[DFT (r2SCAN)] Ti at the Σ5 (310)[001] symmetric tilt grain boundary in fcc Cu, substituting for Cu 1.1 Å from the boundary plane, one solute atom per 0.81 nm² (remark: this method missed its lab check): segregation energy from substitutional solution in bulk copper (negative when the solute is bound) = 0.14 eV
[DFT (r2SCAN)] bixbyite In2O3 in Ia-3, K on In's site, on the 8a site with 6 O neighbours at a mean 2.18 Å (remark: this charge state isn't settled): Bader charge on K for defect charge state q = +3 = 0.82 e, Bader charge on K for defect charge state q = +1 = 0.81 e, Bader charge on K for defect charge state q = 0 = 0.82 e, Bader charge on K for defect charge state q = -2 = 0.80 e